Calculated properties

Crystal	Symmetry	Functional	ρ [g/cm^3]	E_hull (compound itself excluded from the hull) [meV atom⁻¹]	Cohesion energy [eV per atom]	Fermi-level density of states [per eV per atom]
Co2PtS3 (cobalt platinum sulfide)	P-3m1	r2SCAN+rVV10	7.42	122	4.61	0.29